First-principles data

formula, space group, theory, maximum local spin moment [Bohr magnetons]
La3Ni3Si7, #38, GGA-PBE, 0.000